First-principles data

rev-vdW-DF2 gives Ca2IrB (calcium iridium boride) [R3m, no. 160] (remark: doubtful) an average vF of 3.583 10⁵ m/s. DFT-PBEsol gives BaCaV2Ni2Sb4 [C222, no. 21] a bulk modulus B0 of 58 GPa. DFT (LDA) predicts that intermetallic LaCu2Ga2 [I4/mmm, no. 139] (remark: without LO-TO splitting) has a highest Γ-point phonon frequency of 218 cm^-1. DFT (LDA) gives HfGeO4 [Cmmm, no. 65] an average electron effective mass of 0.35 m_e. DFT-r2SCAN predicts that intermetallic TaNi5 [F-43m, no. 216] (ε_[111] = -1.2%, uniaxial) has a lowest zone-center optical phonon frequency (negative if imaginary) of 104.2 cm^-1. DFT (LDA) predicts that intermetallic Sr2ZnGa3Al4 [P-4m2, no. 115] has a density of states N(E) averaged over approximately EF ± 0.2 eV of 0.196 states/eV per atom. DFT-r2SCAN predicts that intermetallic MoTaNb2W4 [C2/m, no. 12] has a mean bond length between the Mo site and its 8 nearest neighbours of 2.766 Å. DFT-PBEsol gives GaN (gallium nitride) [P6_3/mmc, no. 194] a theoretical smallest valence-to-conduction band gap at the same k-point of 1.713 eV. In the lab, GaN (P63mc) shows a band gap of 3.42 eV (direct).